Calculated properties

r2SCAN gives a V_N^{0} center in N3Nb4 [I4/mmm] (most stable N vacancy, N chemical potential set to that of the pure element) (remark: not checked against measurements) a formation energy of 2.5 eV.